Calculated properties

Formula & Space group & System & Theory & Remark & Result \\
\hline
Ag3NO3Se & R3c & P substituting for Se, 1 in 4 & DD-r2SCANH & - & theoretical energy gap between occupied and unoccupied states 0.000 eV; total spin magnetic moment of the cell 1 μ_B; highest spin magnetic moment among all atomic sites 0.318 μ_B \\
monoclinic Sc$_2$Zr$_3$Ni$_2$ (001) & C2/m & t$_{film}$ = 15.0 Å & HISS & - & electron work function 3.2 eV \\
GaAl3AsSb3 & P3m1 & - & MACE-MPA-0 (machine-learned potential) & - & lowest ω$_{opt}$(Γ) (< 0 if imaginary) 43.35 cm^-1 \\
cubic Rh$_7$Sn & Fm$\bar{3}$m & Ge incorporated on the Sn sublattice ($\mathrm{Ge_{Sn}}$), site fraction 1/4 & DFT-r2SCAN & - & substitutional energy -0.1 eV \\
orthorhombic Pd$_5$Cu$_2$Sb & Fmmm & neutral vacant Pd site ($\mathrm{Va_{Pd}}$) (site 1 of 3), 32 atoms per supercell & DFT-HSE06 & - & D(E) averaged from about 0.4 eV below to about 0.4 eV above E$_F$ 0.306 states/eV per atom \\
Pb6HfO8 & Fm-3m & - & DFT-r2SCAN & doubtful & harmonic average of the effective mass of holes over crystal directions 0.389 m0 \\
tetragonal Ga$_5$P$_4$Sb & I$\bar{4}$ & - & HSE12s+SOC & - & theoretical energy gap 1.9 eV \\
orthorhombic BaCdO$_2$ (001) & Pnma & t$_{film}$ = 11.9 Å & DFT-HSE06 & - & ionization potential (IP) 6.0 eV \\
cubic Mn$_3$FeAu$_8$Zn$_4$ & Pm$\bar{3}$m & - & MS2 & - & net magnetic moment μ 1.0 μ_B/atom \\
monoclinic TiNbSi$_4$ & C2/m & - & DFT (LDA) & doubtful: it includes the strain energy of another functional's geometry & heat of formation -0.6 eV/atom \\
MgY2Sc & P4/mmm & - & DFT (LDA) & - & D(E) averaged from about 0.2 eV below to about 0.2 eV above E$_F$ 1.674 states/eV per atom; mean Fermi velocity ⟨v$_F$⟩ 1.681 10⁵ m/s \\
monoclinic Hf$_3$TiS$_2$Se$_6$ & C2/m & 2D sheet, 1 layer thick & r2SCAN+D3(BJ) & - & theoretical energy gap 0.5 eV \\
tetragonal Y$_2$Ni$_4$CuP$_3$ & P$\bar{4}$m2 & neutral vacant Y site ($\mathrm{Va_{Y}}$), vs. pure elements, 40 atoms/cell & DFT-r2SCAN & - & formation energy E$_f$ 4.5 eV \\
rhombohedral AlBAs$_2$ (11$\bar{2}$0) & R3m & t$_{film}$ = 3.7 Å & DFT-PBEsol & - & γ$_{surf}$ 0.5 J m⁻² \\
orthorhombic AuGaSe$_2$ (010) & Pna2$_1$ & t$_{film}$ = 12.8 Å & v2-sregTM & - & electron affinity χ 3.9 eV \\
ScRu2P2 & I4/mmm & - & PET-OMat-S (machine-learned potential) & - & heat of formation -1.0 eV/atom \\